Crystal  Space group  System  Theory  Remark  Result
ordered Mg0.5Zn0.5O  No. 164  uniaxial [11-20] strain of -2.4%  rigid-ion Morse (force field)  -  strain energy 4.802 meV atom⁻¹; stress along the uniaxial loading direction (positive for tension) -7.019 GPa
sodium copper oxide (Na3CuO3)  No. 136  (110)-plane biaxial strain: +1.5%  SevenNet-0 (machine-learned potential)  -  strain energy 2.058 meV atom⁻¹; average in-plane stress (tensile positive) 1.557 GPa
SnSi5C6  P3m1  +1.5% biaxial strain in the (0001) plane  PET-OMat-S (machine-learned potential)  -  strain energy 7.253 meV atom⁻¹; average in-plane stress (tensile positive) 6.606 GPa
niobium nitride (Nb5N6)  No. 193  (10-10)-plane biaxial strain: -2.4%  PBE  doubtful  strain energy 22.94 meV atom⁻¹
In7PAs3Sb3  Imm2  -1% biaxial strain in the (001) plane  PBE  -  strain energy 1.264 meV atom⁻¹; average in-plane stress (tensile positive) -0.628 GPa
SnSiO4  Cmmm  +0.5% uniaxial strain along [001]  PBE  -  strain energy 0.245 meV atom⁻¹; stress along the uniaxial loading direction (positive for tension) 1.702 GPa
titanium tin sulfide (TiSnS4)  No. 156  (0001)-plane biaxial strain: -1%  PBE+D3(BJ)  -  strain energy 2.320 meV atom⁻¹; average in-plane stress (tensile positive) -1.697 GPa
S3 Se1 Sn1 W1  No. 156  under biaxial strain of +2% in the (0001) plane, other dimensions fixed  PBE+D3(BJ)  doubtful  strain energy 8.868 meV atom⁻¹
C  -  sheet, +4.8% uniaxial strain in its plane, at right angles to a shortest lattice vector, other dimensions held  PET-OMAD-S (machine-learned potential)  -  strain energy 60.67 meV atom⁻¹; uniaxial stress (tension positive) 14.83 N/m
ordered Si0.5Ge2.5N4  No. 6  (001)-plane biaxial strain: -1.5%  r2SCAN  -  strain energy 7.125 meV atom⁻¹; average in-plane stress (tensile positive) -6.098 GPa
W3MoSe8  Pmm2  +3% uniaxial strain along [010], other dimensions held  GFN1-xTB (tight binding)  -  strain energy 3.399 meV atom⁻¹; stress along the uniaxial loading direction (positive for tension) 1.725 GPa
CdAl4  R-3m  +2% uniaxial strain along [11-20]  PBEsol  -  strain energy 0.664 meV atom⁻¹; stress along the uniaxial loading direction (positive for tension) 0.619 GPa
ordered Sn0.125Si0.875  No. 215  (001)-plane biaxial strain: -1%  GFN1-xTB (tight binding)  -  strain energy 1.748 meV atom⁻¹; average in-plane stress (tensile positive) -1.237 GPa
ordered Sn0.5Ge0.5O2  No. 65  +1.5% shear, axes [100] and [001]  RPBE  -  strain energy 1.039 meV atom⁻¹; stress in shear 1.944 GPa
C4 Si1 Ti6 V1  No. 187  (10-10)-plane biaxial strain: +3%  PBEsol  doubtful  strain energy 22.87 meV atom⁻¹
Bi1 Sb3 Se1 Te5  No. 44  under biaxial strain of +1.5% in the (001) plane, other dimensions fixed  PET-OMAD-S (machine-learned potential)  -  strain energy 4.402 meV atom⁻¹; average in-plane stress (tensile positive) 1.515 GPa
ordered WSe0.5Te1.5  -  freestanding sheet, in-plane strain: +0.75%, biaxial  PET-OMAD-S (machine-learned potential)  -  strain energy 1.503 meV atom⁻¹; mean in-plane stress (σ_xx + σ_yy)/2 (negative in compression) 0.913 N/m
intermetallic NbMoCu3Al3  No. 6  +1.5% shear, axes [100] and [010]  PET-MAD-S 1.6 (machine-learned potential)  -  strain energy 1.117 meV atom⁻¹; stress in shear 1.742 GPa
L12 TiPt3  Pm-3m  +2.4% biaxial strain in the (001) plane, other dimensions held  MACE-MPA-0 (machine-learned potential)  -  strain energy 28.00 meV atom⁻¹; average in-plane stress (tensile positive) 11.35 GPa
ordered GaP0.75As0.25  No. 38  uniaxial [100] strain of +2.25%  r2SCAN  -  strain energy 4.480 meV atom⁻¹; stress along the uniaxial loading direction (positive for tension) 3.022 GPa
β-HfMo2O8  C2/c  +1% biaxial strain in the (001) plane  PBEsol  -  strain energy 1.336 meV atom⁻¹; average in-plane stress (tensile positive) 1.960 GPa
cerium cadmium copper oxide (CeCdCuO4)  No. 107  uniaxial [110] strain of +0.5%  SevenNet-0 (machine-learned potential)  -  strain energy 0.236 meV atom⁻¹; stress along the uniaxial loading direction (positive for tension) 1.175 GPa
HgZnTe2  P-4m2  -4.5% uniaxial strain along [001]  PET-OMat-S (machine-learned potential)  -  strain energy 5.408 meV atom⁻¹; stress along the uniaxial loading direction (positive for tension) -1.125 GPa
ordered ZnSe0.5Te0.5  No. 115  under biaxial strain of +1% in the (100) plane, other dimensions fixed  PET-MAD-S 1.6 (machine-learned potential)  -  strain energy 1.967 meV atom⁻¹; average in-plane stress (tensile positive) 1.203 GPa